First-principles data

PET-MAD-S 1.6+D3(BJ) (machine-learned potential) run on half-Heusler BiPtY, -1% uniaxial strain along [111] finished: E(ε) − E(0) = 0.776 meV atom⁻¹, stress along the uniaxial loading direction (positive for tension) = -1.009 GPa
PET-MAD-S 1.6 (machine-learned potential) run on C4NbTa2Ti in C2/m, +1% uniaxial strain along [100] finished: cell volume per atom = 11.0 Å^3/atom
LDA run on Ge7Pb3Si4 in Cm finished: N(E) within ~0.4 eV of EF = 0.124 states/eV per atom
LDA run on Ge2Te5Ti2 in P-3m1 (remark: doubtful: it includes the strain energy of another functional's geometry) finished: enthalpy of formation = -0.34 eV/atom
LDA run on Sc3BSn in Pm-3m, -1% uniaxial strain along [111] finished: lowest zone-centre optic mode frequency (negative when imaginary) = 129.1 1/cm
MACE-MPA-0 (machine-learned potential) run on Pb2SSe in P4/mmm (remark: without LO-TO splitting) finished: highest optical phonon frequency at Γ = 91 1/cm
r²SCAN run on Nb2O8TaV in Cmm2, -1% biaxial strain in the (001) plane finished: theoretical band-gap energy = 0.00 eV
r²SCAN run on rock-salt ClNa, at 4 GPa finished: melting point = 1596 K [experimental value: ClNa (halite, Fm-3m) at ambient pressure: melting point = 800 °C]
B3LYP run on O8Sn3Ti in I-42m finished: theoretical Eg (direct) = 3.583 eV
GFN1-xTB (tight binding) run on Ni3PtSi4 in Pm, +0.5% biaxial strain in the (001) plane (remark: doubtful: it relaxed to a cell whose proportions differ from the given one's by over 8%) finished: cell volume per atom = 14.6 Å^3/atom
r²SCAN run on cubic double perovskite MgO6Pb2W, on the lattice of Ba2MgWO6 finished: average nearest-neighbor distance = 2.144 angstrom, mean bond length between the Pb site and its 12 nearest neighbours = 2.870 angstrom
GGA-PBE run on BrCsF2In in Imm2 finished: direction-averaged hole mass mh (harmonic mean) = 1.301 mₑ
MACE-MPA-0 (machine-learned potential) run on LaNbO6Pb2 in Amm2 (remark: without LO-TO splitting) finished: highest optical phonon frequency at Γ = 784 1/cm
GGA-PBEsol run on GePd2Pt2Si in Pmmm finished: cell volume per atom = 15.8 Å^3/atom
PBE+U run on Fe3Li2O8W in Cc finished: highest spin moment of any atom = 4.270 μB
r²SCAN run on Bi2OSe2, sheet finished: IP = 5.29 eV
HSEsol run on CsRbMnHgF6 in P42/mmc finished: theoretical band-gap energy = 0.56 eV
GGA-PBE run on Ca2O6SnZr in P4/mmm (remark: doubtful) finished: theoretical Eg (direct) = 3.011 eV
GGA-PBE run on Cr3DyMg2S8 in R-3m finished: cell volume per atom = 20.3 Å^3/atom
PBE+D3(BJ) run on In4Ga4SSe7 in P3m1 finished: average electron effective mass = 0.11 mₑ
GGA-PBEsol run on SSe4Zn5 in I-4m2 finished: unit-cell parameter a = 3.951 angstrom, c lattice constant = 27.87 angstrom, density ρ = 5.153 g/cc, average nearest-neighbor distance = 2.409 angstrom
rev-vdW-DF2 run on AlBN2 in Pmmn, at 1.5 GPa finished: maximum first-shell N–neighbour separation r_max = 1.542 angstrom, relative volume change = -2.917 %
LDA run on Ni9PdPt2 in Cmmm finished: net magnetic moment μ = 0.56 Bohr magnetons per atom
HSEsol run on Se2Sn, nanosheet finished: electron affinity (EA) = 5.65 eV
GGA-PBEsol run on GeN4Pb2Zr in Cm, -3% biaxial strain in the (100) plane finished: average electron effective mass = 0.44 mₑ
MACE-MPA-0 (machine-learned potential) run on AuCu5I6 in P3m1, +1% biaxial strain in the (11-20) plane finished: E(ε) − E(0) = 0.995 meV atom⁻¹, half-trace of the in-plane stress tensor (compression negative) = 0.550 GPa
GGA-PBEsol run on Au3ClCsSb in P3m1 finished: average electron effective mass = 0.20 mₑ
HSE run on MgO in P4/mmm finished: theoretical band-gap energy = 3.32 eV [experimental value: MgO (magnesia, Fm-3m): band gap = 7.8 eV]
r²SCAN+D3(BJ) run on GaN5O14 in I-4, +1.5% biaxial strain in the (001) plane finished: E(ε) − E(0) = -0.105 meV atom⁻¹, half-trace of the in-plane stress tensor (compression negative) = 0.349 GPa
HSE06@PBE run on BaMgO8P2Rb2 in P-3m1 finished: theoretical band-gap energy = 7.12 eV
GGA-PBEsol run on AlInZn in P4mm (remark: without LO-TO splitting) finished: highest optical phonon frequency at Γ = 272 1/cm
GFN1-xTB (tight binding) run on Al7As8Ga in C2/m, -2.25% uniaxial strain along [100] (remark: doubtful: it relaxed to a cell whose proportions differ from the given one's by over 8%) finished: E(ε) − E(0) = 3.103 meV atom⁻¹, stress along the uniaxial loading direction (positive for tension) = -3.175 GPa